First-principles data

compound; symmetry; system; functional; remark; isotropic hf interaction constant a of ⁶⁹Ga [MHz]; dipolar hyperfine coupling T(⁶⁹Ga) (A∥ = A_iso + 2T) [MHz]
wurtzite GaN; -; complex of Ga-site Be and Ga-site Be, charge -1, spin 1/2, about Cs symmetry, nucleus: Ga with 4 N at 1.95 Å, 5.13 Å from the atom with the most spin; DD-PBE0 on HSE06 geometries; the isotropic part lacks core polarization; 2.57; 1.40
beta-Ga2O3; C2/m, no. 12; Ga-site Tc, charge +3, spin 1/2, on the Ga site with 4 O at a mean 1.84 Å, about Cs symmetry, nucleus: Ga with 6 O at 1.87 to 2.18 Å, 3.35 Å from the atom with the most spin; DFT-HSE06; the isotropic part lacks core polarization; 9.15; 1.28
zinc-blende GaAs; F-43m, no. 216; complex of an interstitial H atom and an As-on-Ga antisite defect, charge 0, spin 1/2, about C3v symmetry, nucleus: Ga with 4 As at 2.44 to 2.46 Å and 1 H at 2.62 Å, 2.46 Å from the atom with the most spin, mean of 3 alike; PBEsol on HSE06 geometries; "this charge is never the stable one; the isotropic part lacks core polarization"; -17.0; -0.02
cubic GaP; -; complex of a Ga vacancy and P-site N, charge -1, spin 1, about C3v symmetry, nucleus: Ga with 4 P at 2.34 to 2.37 Å, 2.34 Å from the atom with the most spin, mean of 3 alike; r²SCAN on HSE06 geometries; "the isotropic part lacks core polarization; in a test radical the isotropic part was over 25% off the all-electron value"; -21.2; 0.68